Computed values

With r2SCAN on r2SCAN+rVV10 geometries, we obtain for a Cl atom (bonded to Al; accepting 2 H bonds from O) of intact adsorbed AlEt2Cl on (101) face of alpha-cristobalite SiO$_{2}$ carrying 4.9 hydroxyls per square nanometre as single silanols (0.61 nm⁻² coverage) a net Bader charge of the chlorine atom in the ground state of -0.81 e, a Bader charge of Cl with the core hole (hole charge included) of 0.00 e and a Bader electron gain ΔN of the adsorbate in response to core ionization (overestimates the transferred charge) of 0.10.
With r2SCAN on r2SCAN+rVV10 geometries, we obtain for a Cl atom (bonded to Mo; Cl-Mo 2.29 Å) of intact adsorbed MoCl5 on Ir(111)-(2×2) with 0.25 ML of O in fcc sites (0.98 nm⁻² coverage) (remark: may be in another magnetic state; at best metastable, as a reacted form is lower; a bond of the surface opens) a net Bader charge of the chlorine atom in the ground state of -0.45 e, a Bader charge of Cl with the core hole (hole charge included) of 0.06 e and a Bader electron gain ΔN of the adsorbate in response to core ionization (overestimates the transferred charge) of 0.93.